Relaxed structures from a DFT study of a free-standing 1.28 nm thick (100) film of NiSi (Pnma); 20 atomic layers, both faces Si-terminated and cut 0.87 Å above the next Ni layer, with 5.4 O atoms/nm² adsorbed in an ordered layer on the top face

They can include metastable forms, forms that only their symmetry keeps from distorting, and reference structures, such as a clean host or a free molecule. Many lattices were held, and may come from another functional.

A film (10 Ni, 1 O and 10 Si atoms), relaxed in PBEsol:
21
Lattice="3.3378 0 0 0 5.5713 0 0 0 27.1" pbc="T T F"
Si 2.5 5.064 7.609
Ni 2.5 1.69 8.417
Ni 0.831 3.78 8.485
Si 0.831 0.495 9.27
Si 2.499 3.267 10.035
Ni 2.499 1.057 10.947
Ni 0.831 4.568 11.024
Si 0.831 2.351 11.876
Si 2.499 5.111 12.621
Ni 2.499 1.763 13.474
Ni 0.83 3.832 13.613
Si 0.83 0.466 14.44
Si 2.499 3.259 15.204
Ni 2.499 1.02 16.007
Ni 0.83 4.538 16.201
Si 0.83 2.307 16.961
Si 2.499 5.101 17.818
Ni 2.499 1.632 18.483
Ni 0.829 3.321 18.937
O 2.499 4.214 19.251
Si 0.829 1.228 19.857

A film (10 Ni, 1 O and 10 Si atoms), relaxed in PBEsol:
21
Lattice="3.3378 0 0 0 5.5713 0 0 0 27.1" pbc="T T F"
Si 2.53 5.109 7.617
Ni 2.53 1.728 8.419
Ni 0.861 3.83 8.501
Si 0.862 0.537 9.281
Si 2.531 3.295 10.042
Ni 2.533 1.093 10.958
Ni 0.863 4.598 11.03
Si 0.865 2.382 11.888
Si 2.535 5.15 12.629
Ni 2.536 1.796 13.506
Ni 0.867 3.876 13.598
Si 0.869 0.524 14.468
Si 2.539 3.288 15.208
Ni 2.54 1.088 16.085
Ni 0.873 4.565 16.111
Si 0.867 2.367 17.119
Si 2.542 5.077 17.735
Ni 2.515 1.738 18.597
Ni 0.875 3.98 18.695
Si 0.89 0.378 19.82
O 2.604 0.878 20.433

A film (10 Ni, 1 O and 10 Si atoms), relaxed in PBEsol:
21
Lattice="3.3378 0 0 0 5.5713 0 0 0 27.1" pbc="T T F"
Si 2.488 5.062 7.66
Ni 2.487 1.693 8.454
Ni 0.818 3.783 8.531
Si 0.817 0.508 9.315
Si 2.483 3.264 10.075
Ni 2.48 1.054 10.989
Ni 0.812 4.564 11.06
Si 0.809 2.343 11.908
Si 2.475 5.107 12.654
Ni 2.472 1.755 13.51
Ni 0.803 3.831 13.635
Si 0.801 0.476 14.472
Si 2.467 3.256 15.214
Ni 2.465 1.041 16.063
Ni 0.797 4.532 16.178
Si 0.795 2.316 17.004
Si 2.462 5.114 17.785
Ni 2.461 1.765 18.65
Ni 0.791 3.888 18.736
Si 0.792 0.463 19.563
O 2.461 3.319 19.622

A film (10 Ni, 1 O and 10 Si atoms), relaxed in PBEsol:
21
Lattice="3.3378 0 0 0 5.5713 0 0 0 27.1" pbc="T T F"
Si 2.499 5.155 7.668
Ni 2.499 1.769 8.467
Ni 0.83 3.87 8.54
Si 0.83 0.581 9.322
Si 2.499 3.337 10.084
Ni 2.499 1.126 10.994
Ni 0.83 4.633 11.065
Si 0.83 2.417 11.921
Si 2.499 5.18 12.663
Ni 2.499 1.829 13.523
Ni 0.83 3.906 13.644
Si 0.83 0.552 14.492
Si 2.499 3.322 15.231
Ni 2.499 1.123 16.094
Ni 0.83 4.604 16.171
Si 0.83 2.401 17.1
Si 2.499 5.118 17.785
Ni 2.499 1.694 18.645
Ni 0.83 3.925 18.721
Si 0.83 0.61 19.672
O 0.83 4.768 20.44

A film (10 Ni, 1 O and 10 Si atoms), relaxed in r2SCAN:
21
Lattice="3.3378 0 0 0 5.5713 0 0 0 27.1" pbc="T T F"
Si 2.499 5.16 7.653
Ni 2.499 1.761 8.466
Ni 0.83 3.881 8.526
Si 0.83 0.564 9.299
Si 2.499 3.326 10.083
Ni 2.499 1.132 10.992
Ni 0.83 4.627 11.053
Si 0.83 2.426 11.917
Si 2.499 5.191 12.664
Ni 2.499 1.823 13.528
Ni 0.83 3.911 13.638
Si 0.83 0.542 14.485
Si 2.499 3.312 15.233
Ni 2.499 1.13 16.106
Ni 0.83 4.599 16.166
Si 0.83 2.411 17.103
Si 2.499 5.129 17.794
Ni 2.499 1.683 18.667
Ni 0.83 3.938 18.719
Si 0.83 0.603 19.699
O 0.83 4.768 20.452

A film (10 Ni, 1 O and 10 Si atoms), relaxed in PBEsol:
21
Lattice="3.3378 0 0 0 5.5713 0 0 0 27.1" pbc="T T F"
Si 2.499 5.052 7.572
Ni 2.499 1.668 8.373
Ni 0.83 3.773 8.455
Si 0.83 0.477 9.236
Si 2.499 3.231 9.997
Ni 2.499 1.027 10.912
Ni 0.83 4.532 10.984
Si 0.83 2.314 11.841
Si 2.499 5.081 12.583
Ni 2.499 1.726 13.461
Ni 0.83 3.806 13.553
Si 0.83 0.455 14.424
Si 2.499 3.219 15.163
Ni 2.499 1.019 16.041
Ni 0.83 4.495 16.067
Si 0.83 2.299 17.078
Si 2.499 5.01 17.691
Ni 2.499 1.67 18.555
Ni 0.83 3.913 18.651
Si 0.83 0.307 19.781
O 2.499 0.806 20.392

A film (10 Ni, 1 O and 10 Si atoms), relaxed in r2SCAN:
21
Lattice="3.3378 0 0 0 5.5713 0 0 0 27.1" pbc="T T F"
Si 2.499 5.053 7.567
Ni 2.499 1.656 8.381
Ni 0.83 3.777 8.446
Si 0.83 0.461 9.221
Si 2.499 3.223 10.001
Ni 2.499 1.032 10.916
Ni 0.83 4.528 10.975
Si 0.83 2.323 11.837
Si 2.499 5.088 12.582
Ni 2.499 1.72 13.465
Ni 0.83 3.811 13.549
Si 0.83 0.443 14.41
Si 2.499 3.213 15.159
Ni 2.499 1.03 16.042
Ni 0.83 4.49 16.061
Si 0.83 2.312 17.085
Si 2.499 5.022 17.686
Ni 2.499 1.657 18.561
Ni 0.83 3.939 18.645
Si 0.83 0.301 19.814
O 2.499 0.803 20.409
